polar o-ZrO$_2$ with 18.8% of the cations replaced by Cr and 4.69% of the O sites left vacant as compensation, fully relaxed Zr$_{26}$Cr$_6$O$_{61}$ supercell, one special quasi-random structure; DFT-r2SCAN (remark: not checked against measurements; the polar phase is strongly distorted); a-axis lattice parameter: 5.225 Å; cell parameter b: 5.046 Å; c-axis length: 5.073 Å
H⁺ dissociation from C$_5$H$_{12}$NO$_2$S⁺ (the conjugate acid of C$_5$H$_{11}$NO$_2$S) in aqueous medium, ligand, in any protonation state: L-methioninate; LC-ωPBE-D3(BJ)/SMD//B3LYP-D4 with no outer waters and a literature proton hydration energy (remark: the same calculation in ωB97M-V/SMD missed its lab check; the method's mean absolute error on like measurements is 3.8 log units); acid dissociation exponent at 25 °C: 3.4
the aqueous cleavage of the In-O bond of In(OH)2(H2O)-OIn(OH)2(H2O) (a cluster model of In2O3) by F⁻, 3 further explicit waters, etchant at 1 mol/L, a path on which the metal first binds the new group; PBE0-D3(BJ)/SMD//B3LYP-D4 (remark: this method missed its lab check; the metal has fewer neighbors than in many solids, so may react far more easily than its film; the metal may hold too few waters; ωB97M-V's barriers on metals are below measured ones; forms with a further bridge, which can be much lower, were left out); ΔG‡ at 25 °C (maximum rise in G from the reactants or any prior minimum): 31.2 kJ/mol; log10 of the Eyring rate constant per bond (s⁻¹) at 25 °C and 1 M etchant: 7.3
bare Mo(110) slab, Mo(CO)6 adsorbed on a full inhibitor layer of trimethoxy(phenyl)silane (bound by SiPh(OMe)3 → SiC9H13O3* + ½ H2; 1.3 per nm²), cell footprint 1.54 nm²; transition-state theory on rev-vdW-DF2//r2SCAN+rVV10 (remark: not checked against measurements; with estimated vibrations); log10 of the rate constant for non-dissociative desorption in s⁻¹ at 150 °C: 12.1
amorphous phase of In-Ga-Zn-O with 1:3:2 cation stoichiometry, Zn atom (bonded to 4 O at 1.88 to 2.04 Å), melt-quench model no. 4, without defects; r2SCAN with semicore states (remark: such values missed their lab check; a learned potential made the glass); C_Q(⁶⁷Zn): -23.6 MHz
a-SiO$_2$ with an OH site density of 4.1 sites/nm², reaction [C3H8Si]H* + RuO4 → [C3H8Si]ORuO2(OH)* at a full inhibitor layer of (dimethylamino)trimethylsilane (bound by SiMe3(NMe2) + H* → SiC3H9* + C2H7N; 2.8 per nm²), 10 Pa gas pressure, 1.45 nm² cell; transition-state theory on HSE06-D3(BJ)//r2SCAN+rVV10 (remark: not checked against measurements; an unconfirmed saddle; one patch of a glass that a learned potential made; the slab has a lower form; with estimated vibrations); Arrhenius E$_a$ of the reaction from the adsorbed state at 250 °C: 1.02 eV; log10[k(250 °C)/s⁻¹] for the adsorbed precursor state reacting: 2.2; log10 k$_r$ (reverse reaction, k$_r$ in s⁻¹) at 250 °C: -7.7; log10 of the forward rate per site in s⁻¹ at 250 °C, ignoring the reverse reaction: -6.2
low-density amorphous structure of InGaZnO$_4$ at 5.53 grams per cubic centimetre, In atom (with a share of the trapped electrons; neighbours O at 2.13, 2.18, 2.24 and 2.26 Å; nearest metal In at 2.81 Å; 3.74 Å from the defect) at interstitial H (charge -1; as a hydroxyl; nearest metals Zn at 2.3 Å, In at 2.5 Å, In at 2.6 Å, In at 3.0 Å and Ga at 3.5 Å); DFT-r2SCAN (remark: such values missed their lab check, which had only other elements; a learned potential made the glass; metals trap two of the electrons, and in HSE06 such forms are almost never as stable as charge +1; includes a lasting rearrangement of the glass; the sign means little, as η is near 1); QCC C_Q for In-115: 192 MHz; EFG tensor asymmetry: 0.97
gaseous InMe2(GeH3), name: (germyl)dimethylindium; ωB97M-V//ωB97X-D3(BJ); Ge 4p component of the MO emptied upon vertical ionization: 42 %; C 2p component of the MO emptied upon vertical ionization: 21 %; In 5p component of the MO emptied upon vertical ionization: 14 %; H 1s component of the MO emptied upon vertical ionization: 12 %; proportion of the orbital vacated on vertical ionisation lying outside the occupied shells of the free atoms: 4 %; root-mean-square radius of the orbital emptied on vertical ionisation: 2.2 Å